[MGGAC] MgNb2Ni3 in P4/mmm, +1.6% biaxial strain in the (001) plane: density of states within about 0.2 eV of the Fermi level = 0.768 states/eV per atom
[DFT (LDA)] Ta3W5 in Im-3m: density of states within about 0.2 eV of the Fermi level = 0.440 states/eV per atom
[DFT-r2SCAN] WNi4 in I4/mmm, on the lattice of WRh4: density of states within about 0.2 eV of the Fermi level = 1.167 states/eV per atom, spin polarisation near the Fermi level = -46.89 %, largest spin moment on one atom = 0.957 μB
[DFT (LDA)] Al2B2P3As in P3m1, +1.5% shear strain between [0001] and [11-20]: density of states within about 0.2 eV of the Fermi level = 0.078 states/eV per atom, energy relative to the unstrained cell = 0.489 meV/atom, shear stress = 0.656 GPa
[HISS] SrCa2LaRh in P4/mmm, with the lattice vectors of SrCa2LaNi: density of states within about 0.2 eV of the Fermi level = 0.752 states/eV per atom
[WC] BaScAl in P4/nmm, with the lattice vectors of BaScSn: density of states within about 0.2 eV of the Fermi level = 0.806 states/eV per atom
[TASK] VMo2S3Se3 in P3m1 (remark: doubtful): density of states within about 0.2 eV of the Fermi level = 0.430 states/eV per atom, largest spin moment on one atom = 1.615 μB
[DFT-HSE06] NbMoSeTe3 in P3m1, biaxial ε∥ = -1.5%, (0001) plane: density of states within about 0.2 eV of the Fermi level = 0.133 states/eV per atom, spin polarisation near the Fermi level = -50.78 %, largest spin moment on one atom = 0.574 μB